{"compound": "tetragonal Hf₂MnCdC (hafnium manganese cadmium carbide)", "space_group": "P4/mmm, No. 123", "method": "PBEsol", "Debye temperature (elastic) [K]": 370.8}
{"compound": "monoclinic CuZnF₅ (copper zinc fluoride)", "space_group": "C2/m, No. 12", "method": "PBEsol", "net magnetic moment μ [μ_B/atom]": 0.2}
{"compound": "CoPtNi", "space_group": "P3m1", "system": "-1.5% biaxial strain in the (11-20) plane", "method": "PET-OMat-S (machine-learned potential)", "cell volume per atom [Å3/atom]": 13}
{"compound": "tetragonal ordered SrSn₀.₅Ge₀.₅P₂", "space_group": "I-4, No. 82", "method": "r²SCAN", "electron band mass [mₑ]": 0.52}
{"compound": "CuPt-ordered InGaSb2", "space_group": "R3m", "method": "PBEsol", "E_form [eV atom⁻¹]": -0.1}
{"compound": "tetragonal Pt-Ru compound PtRu₈", "space_group": "I4/mmm, No. 139", "method": "HSE06", "cell volume per atom [Å3/atom]": 13}
{"compound": "tetragonal MnRu₂As (manganese ruthenium arsenide)", "space_group": "P4/mmm, No. 123", "system": "parallel spin alignment", "method": "r²SCAN", "cell volume per atom [Å3/atom]": 14}
{"compound": "GdCoGe3", "space_group": "Cmmm", "method": "PBEsol", "lowest optical-branch frequency at the BZ center (negative for an imaginary mode) [1/cm]": 53.88}
{"compound": "C14H8CuAs6O2", "space_group": "P-1", "system": "at 3 GPa", "method": "r2SCAN+D3(BJ)", "theoretical density [g/cc]": 3.303, "mean nearest-neighbour (NN) spacing [Å]": 1.333, "avg. 1NN shell distance (As site) [Å]": 1.836}
{"compound": "monoclinic ZrTa₂VS₈ (zirconium tantalum vanadium sulfide)", "space_group": "P2/m, No. 10", "method": "vdW-DF2", "remark": "doubtful: it includes the strain energy of another functional's geometry", "E_form [eV atom⁻¹]": -1.2}
{"compound": "Al5B2P2As5", "space_group": "R3m", "system": "+2% biaxial strain in the (0001) plane", "method": "MACE-MPA-0 (machine-learned potential)", "cell volume per atom [Å3/atom]": 20}
{"compound": "monoclinic TaTiPtSe₆ (tantalum titanium platinum selenide)", "space_group": "Cm, No. 8", "method": "rev-vdW-DF2", "remark": "doubtful: this method may have relaxed the cell to another structure than the given one", "DOS near E_F (about ±0.2 eV) [states/eV per atom]": 0.515}